DFT results

Calculations on tetragonal Mg<sub>2</sub>Mn<sub>2</sub>SeTe<sub>3</sub> [P-4m2, No. 115] with optB88-vdW+SOC (remark: not the ground state) yield a highest spin moment of any atom of 4.306 μ_B and a highest atom-resolved orbital moment m<sub>L</sub> in absolute value of 0.022 μ_B.
With AM05, we obtain for cubic VInF<sub>3</sub> [Pm-3m, No. 221] a highest spin moment of any atom of 2.153 μ_B.
Calculations on K2FeGeTe4 [I-42m] (+1% uniaxial strain along [001]) with PBEsol yield a highest spin moment of any atom of 3.243 μ_B, a total energy per atom referenced to zero strain of 0.527 meV/atom and a uniaxial normal stress (compression negative) of 0.540 GPa.
With r2SCAN, we obtain for cubic Sr<sub>2</sub>RuAlO<sub>6</sub> [Fm-3m, No. 225] ((001) in-plane biaxial strain of +1.5%, no out-of-plane cell relaxation) (remark: not the ground state) a highest spin moment of any atom of 1.718 μ_B, a total energy per atom referenced to zero strain of 6.659 meV/atom and an average in-plane normal stress (+ tensile, − compressive) of 5.971 GPa.
With LDA, we obtain for rhombohedral CaMnF<sub>6</sub> [R-3, No. 148] (uniaxially strained by -4.5% along [0001], zero transverse strain) a highest spin moment of any atom of 2.790 μ_B.
Calculations on rhombohedral NaLa<sub>2</sub>FeO<sub>6</sub> [R-3, No. 148] with PBEsol+SOC yield a highest spin moment of any atom of 2.310 μ_B and a highest atom-resolved orbital moment m<sub>L</sub> in absolute value of 0.004 μ_B.
With PBEsol, we obtain for rhombohedral CrSbF<sub>6</sub> [R-3, No. 148] (remark: doubtful: two programs disagree under PBEsol) a highest spin moment of any atom of 2.510 μ_B.
Calculations on monoclinic LuDyO<sub>4</sub> [Cm, No. 8] with TM yield a highest spin moment of any atom of 4.788 μ_B.
Calculations on rhombohedral SrCoF<sub>6</sub> [R-3m, No. 166] with MVS yield a highest spin moment of any atom of 3.584 μ_B.
Calculations on monoclinic K<sub>2</sub>YCoO<sub>4</sub> [Pm, No. 6] with r2SCAN+rVV10 yield a highest spin moment of any atom of 2.898 μ_B.
Calculations on Ni2GeO4 [Fd-3m] with r2SCAN yield a highest spin moment of any atom of 1.677 μ_B. When it is measured, the ordered moment is 2.2 μB (spinel, for Ni, neutron diffraction).
Calculations on monoclinic CeZrPd<sub>2</sub>Sb<sub>2</sub> [C2/m, No. 12] with PBEsol+SOC yield a highest spin moment of any atom of 0.577 μ_B and a highest atom-resolved orbital moment m<sub>L</sub> in absolute value of 0.607 μ_B.